Calculated properties

- BaC2 in C2/c: r2SCAN electron Frohlich coupling 2.85, electron polaron binding 113 meV, electron polaron mass 1.1 m_e, hole Frohlich coupling 7.89, mean longitudinal polar phonon 38 meV
- CuMnGeS4 in Imma, #74: r2SCAN mean on site force constant (Cu) 76 N/m, mean on site force constant (Mn) 151 N/m, mean on site force constant (Ge) 124 N/m, mean on site force constant (S) 124 N/m
- Mg2ScSbO6 in R3, #146, conduction-band electrons: HSE06 + spin-orbit coupling Seebeck coefficient at 600 K (doping 1e+18 per cm³) -493 μV/K, Seebeck coefficient at 600 K (doping 1e+19 per cm³) -298 μV/K, Seebeck coefficient at 600 K (doping 1e+20 per cm³) -127 μV/K, Seebeck coefficient at 600 K (doping 1e+21 per cm³) -79 μV/K
- BiScIn2O6 in R3, #146, temperature: 300 K: r2SCAN cubic forces at classical thermal displacements percent of harmonic 16, four phonon percent of heat carrying phonons scattering 7, tunnelling percent of conductivity 10
- CdBeSe2 in Pmn2_1, #31: r2SCAN strongest infrared line 473 cm-1, strongest infrared line's intensity 428 km/mol, total infrared intensity 1493 km/mol, highest polar longitudinal frequency 519 cm-1
- Si7C in P-43m, #215, free holes: HSE06 + spin-orbit coupling Seebeck coefficient at 600 K (doping 1e+18 per cm³) 63 μV/K, Seebeck coefficient at 600 K (doping 1e+19 per cm³) 309 μV/K, Seebeck coefficient at 600 K (doping 1e+20 per cm³) 211 μV/K, Seebeck coefficient at 600 K (doping 1e+21 per cm³) 79 μV/K
- Ca4SiN4 in P2_1/c, #14, temperature: 600 K: r2SCAN cubic forces at classical thermal displacements percent of harmonic 21, four phonon percent of heat carrying phonons scattering 14, tunnelling percent of conductivity 37
- ordered Mg0.75Hg0.25Se in P-43m, #215: r2SCAN+rVV10 (remark: without LO-TO splitting) top optical phonon 302 cm⁻¹
- thiogallate-type CdAl2S4, conduction-band electrons: HSE06 + spin-orbit coupling Seebeck coefficient at 300 K (doping 1e+18 per cm³) -331 μV/K, Seebeck coefficient at 300 K (doping 1e+19 per cm³) -150 μV/K, Seebeck coefficient at 300 K (doping 1e+20 per cm³) -41 μV/K
- Mg4MnTe4Se in I-4: r2SCAN+rVV10 and HSE06 highest polar longitudinal frequency 299 cm-1
- Lu3TaO7 in C222_1, #20: HSE06 electronic permittivity 4.01, refractive index 2.00, birefringence 0.047, reflectance below the gap 0.111, electronic polarisability 16.8 Å³ per formula unit
- CdBeS2 in Pna2_1, #33: r2SCAN static permittivity 8.8
- SrAl2S4 in Cccm: r2SCAN mean static permittivity 8.0, mean polar phonon 35 meV, mean phonon 31 meV
- Mn in I-43m, #217: r2SCAN (remark: without LO-TO splitting) top optical phonon 298 cm⁻¹
- MgIn2HfO6 in R3, at 300 K: r2SCAN frequency below which heat is carried in 100 nm grains (50%) 70 cm-1, frequency below which heat is carried in 100 nm grains (90%) 172 cm-1
- HTB-FeF3 in Cmcm, #63: r2SCAN+U rms displacement along one axis at 298 K (Fe) 0.081 Å, rms displacement along one axis at 298 K (F) 0.119 Å
- CuGePS in R3m, #160, temperature: 600 K: r2SCAN cubic forces at classical thermal displacements percent of harmonic 24, four phonon percent of heat carrying phonons scattering 21, tunnelling percent of conductivity 1
- 211 MAX phase V2AlC, temperature: 300 K: r2SCAN (remark: metallic, and in good metals electrons carry most of the heat; the lattice part leaves out scattering by electrons, so may be too high) electronic thermal conductivity by Wiedemann Franz at 300 K 40 W/(m K), lattice thermal conductivity (a) 110 W/(m K), lattice thermal conductivity (b) 110 W/(m K), lattice thermal conductivity (c) 38 W/(m K) [expt.: thermal conductivity 48 W/(m K) (298 K), thermal conductivity 19 W/(m K) (298 K, lattice part, Wiedemann-Franz electronic part subtracted)]
- Ta4NbRh in Cmmm, #65: PBEsol + spin-orbit coupling resistivity rise at 300 K 0.36 % per K, resistivity at 77 K 1.9 μΩ cm, resistivity of 8nm wire along best of three axes at 300 K 18 μΩ cm, current weighted mean free path at 300 K 10 nm, Drude lifetime at 300 K 16 fs, electronic thermal conductivity by Wiedemann Franz at 300 K 57 W/(m K)
- α-GaGeTe, free holes: r2SCAN + spin-orbit coupling (remark: The undoped crystal's own electrons and holes change the coefficient by 10 μV/K or more up to 10¹⁸ per cm³ at 600 K and up to 10¹⁹ at 900 K, and the second set's often at heavier doping and lower temperature too. Those values, of which some even have their sign reversed, hang on the gap, and on giving electrons and holes the same relaxation time. r2SCAN usually makes a gap too narrow. HSE06 gives these bands a gap of 0.80 eV) highest power factor over relaxation time (300 K) 2.9 ×10¹⁰ W/(m K² s), highest power factor over relaxation time (600 K) 8.0 ×10¹⁰ W/(m K² s), highest power factor over relaxation time (900 K) 14 ×10¹⁰ W/(m K² s)
- Ba4Ti11O26 in P1, #1: r2SCAN (remark: signs depend on the cell's orientation) electrons' part of the Pockels coefficient (r61) -0.12 pm/V, electrons' part of the Pockels coefficient (r23) -0.25 pm/V, electrons' part of the Pockels coefficient (r33) -0.24 pm/V, electrons' part of the Pockels coefficient (r13) -0.20 pm/V, electrons' part of the Pockels coefficient (r11) 0.10 pm/V, electrons' part of the Pockels coefficient (r21) 0.05 pm/V
- YBi2O4F in P4/mmm, holes: HSE06 + spin-orbit coupling Seebeck coefficient at 300 K (doping 1e+18 per cm³) 662 μV/K, Seebeck coefficient at 300 K (doping 1e+19 per cm³) 464 μV/K, Seebeck coefficient at 300 K (doping 1e+20 per cm³) 270 μV/K, Seebeck coefficient at 300 K (doping 1e+21 per cm³) 98 μV/K
- MgNbOsAl in F-43m, #216: r2SCAN highest phonon frequency 399 cm-1, mean phonon frequency 233 cm-1, Debye temperature of the mean phonon frequency 448 K, widest phonon gap 35 cm-1, zero point energy 43.4 meV/atom, isochoric specific heat at 298 K 0.265 J/(g K)
- La2PdScO6 in C2/m, #12: r2SCAN (remark: has imaginary modes; without LO-TO splitting) top optical phonon 682 cm⁻¹